DFT results

formula & symmetry & theory & frequency of the strongest IR mode [cm⁻¹] & intensity of the strongest IR band [km/mol] & total integrated IR intensity [km/mol] & ωLO,max [cm⁻¹] \\
\hline
Ga2SSi & I-42d & r2SCAN meta-GGA & 271 & 411 & 1323 & 418 \\
wolframite-type iron(III) niobate & - & r2SCAN+U and HSE06 & 570 & 1827 & 9605 & 847 \\
half-Heusler TiCoAs & F-43m & r2SCAN meta-GGA & 289 & 1927 & 2177 & 361 \\
sodium hexachlororhodate(III) & P-31c & r2SCAN meta-GGA & 304 & 319 & 1032 & 325 \\
CCuFKO3 & Pmc21 & r2SCAN and HSE06 & 1511 & 940 & 3862 & 1592 \\
TlLuS2 & R-3m & r2SCAN meta-GGA & 175 & 1209 & 1875 & 289 \\
CoRb2Se2 & Ibam & r2SCAN+rVV10 and HSE06 & 210 & 231 & 498 & 247 \\
MoO2Cl2·H2O & Pmn21 & r2SCAN+rVV10 and r2SCAN & 771 & 1855 & 5753 & 3734 \\